First-principles data

We ran DFT (LDA) on MgTiO3 (magnesium titanate) [R32, rhombohedral] (ordered, space group R32, 12% unlike pairs) (remark: doubtful: it includes the strain energy of another functional's geometry) and found that its energy relative to the R-3 order with 25% unlike pairs is 185.8 meV/atom.